Computed values

crystal; space group; functional; formation energy from the elements [eV atom⁻¹]
K2AgCuCl4; Imma; r2SCAN+rVV10; -1.39
TaNbW2; F-43m; r2SCAN; -0.06
Tl2MnBr3Cl; Immm; r2SCAN+U+rVV10; -1.15
YSc2Zn3; P4/mmm; r2SCAN; -0.39
Sr3NiInO6; P21/c; r2SCAN+U; -2.41
AuSnP2; C2/m; r2SCAN; -0.09
Ba11Os4O24; I41/a; r2SCAN; -2.36
TiMnSn; P63/mmc; r2SCAN; -0.29
Cu12Mo3O16(SO4)5; Pm; r2SCAN+U; -1.32
PbY2O4; Fd-3m; r2SCAN; -3.02
CrHfTaO6; P42nm; r2SCAN+U; -3.19
Ti2GaB2; Cmmm; r2SCAN; -0.81
Pb2TeS; R-3m; r2SCAN+rVV10; -0.56
V2Mn3CoGa2; R3m; r2SCAN; -0.24
PdPt2Ag6; C2/m; r2SCAN; 0.00
TlBiCdSe3; P21/m; r2SCAN+rVV10; -0.52
RbUI2Br8; P-1; r2SCAN+rVV10; -1.07
pyrochlore manganese pyroantimonate; -; r2SCAN+U; -1.80
Ho5Pt4; Pnma; r2SCAN; -1.30
NaLiCu2O4; Cm; r2SCAN; -1.17
La3Rh4Ga4; C2/m; r2SCAN; -0.84
RbAgYCl6; C2; r2SCAN+rVV10; -1.89
Ba2ZnSnS5; Cmc21; r2SCAN+rVV10; -1.50
MnCu7Zn4; P-1; r2SCAN; -0.07